DFT results

Q: What does LDA give for ScZn<sub>2</sub>SbS<sub>3</sub>O<sub>3</sub> (P1, #1)?
A: The reciprocal of the direction-averaged inverse hole effective mass is 1.249 m₀.

Task: estimate the r²SCAN+SOC result for CsKMg<sub>2</sub>SbAs (Imm2, #44).
Answer: reciprocal of the direction-averaged inverse hole effective mass 0.553 m₀ and ΔE<sub>mix</sub> vs. P4mm CsKMg<sub>2</sub>Sb<sub>2</sub> and P4mm CsKMg<sub>2</sub>As<sub>2</sub> 9.308 meV per atom